Simulation summary

formula  case  theory  electronic work function (EWF) [eV]  d_min(first layer–Zn_sub) [Å]  Bader partial charge per atom in the first layer [e]  magnitude of the Hirshfeld spin population N↑ − N↓ per atom in the top layer [μ_B]  top-layer ε_d relative to E_F [eV]
pseudomorphic Cu film on Zn(0001)  1 monolayer  r2SCAN+rVV10  5.01  2.57  -0.08  0.00  -2.58